Calculated properties

Task: estimate the TASK result for a Si dangling bond (backed by three Si, a centre of the Pb family) near the interface of Si(111)/SiO2 interface (distance from interface 2 into the Si: 0.8 Å) (remark: one site in one model; shallow levels aren't counted).
Answer: stable charge with the Fermi level at the VBM of Si 0.00 e and stable charge with the Fermi level at the CBM of Si -1 e

Task: estimate the HSE result for Ge_2O≡Ge dangling bond near the Ge(001)/Al2O3 interface (top interface Al2O3/Ge(001), no. 1, 0.8 Å on the Ge side) (remark: one site in one model; this method failed its lab check on Si and SiC).
Answer: transition level above valence band of Ge (0/-1) 0.10 eV

Q: What does GGA-PBEsol give for interstitial N in a stack of orthorhombic Hf0.5Zr0.5O2 between TiN(111) electrodes with 5.6 more O per nm² (1.5 Å from the terminating plane of the electrode at interface 1, density per area 6.3×10¹³ cm⁻²) (remark: one site in one model; the defect moves or rebonds away from this site; not checked against measurements)?
A: The formation energy at the electrode's Fermi level (against N2 molecules) is -2.69 eV.

Task: estimate the r²SCAN+rVV10 result for the reaction N-H* + HfI4 → N-HfI3* + HI (first ligand exchange) on β-Si3N4 (0001) surface with NH2 and NH densities of 6.0 and 6.0 nm⁻², respectively (A = 1.50 nm² per surface cell) (remark: this method missed its lab check on barriers; a lower path may exist).
Answer: transition-state energy (relative to the separated reactants) -0.69 eV and reverse barrier (from an intermediate) 0.67 eV

Q: What does CCSD(T)//ωB97X-D3(BJ) give for the gas-phase ion-pair formation e⁻ + SnMe2 → SnMe⁺ + CH3⁻ + e⁻ (remark: not checked against measurements)?
A: The thermochemical threshold energy at 0 K is 9.09 eV.

Task: estimate the GGA-PBEsol result for wurtzite Al0.67Sc0.33N with 8.33% Y on the cation sublattice ((0001) thin film under -1% biaxial strain, one quasirandom Al28Sc16Y4N48 supercell) (remark: not checked against measurements).
Answer: static permittivity perpendicular to c (at fixed strain) 10.59 and static permittivity along c (at fixed strain) 14.24

Task: estimate the GGA-PBEsol result for As substitution for Si at the (113) TB of C54 TiSi2 (solute coverage of one atom per 0.72 nm², a < b < c setting) (remark: not checked against measurements).
Answer: segregation energy from a substitutional site in bulk TiSi2 (negative if bound) (most stable site) -0.15 eV

Task: estimate the RPBE//r²SCAN+rVV10 result for the reaction Hf(NMe2)4 → Hf(NMe2)3* + NMe2* (dissociative adsorption) on Mo(110) surface, no adsorbates or surface termination groups (A = 1.12 nm² per surface cell) (remark: r2SCAN+rVV10 missed its lab check on barriers; a higher saddle may lie on the way; the saddle covers only a later part of the step).
Answer: activation barrier (from the adsorbed state) 0.55 eV, transition-state energy (relative to the separated reactants) 0.47 eV and reverse barrier 0.64 eV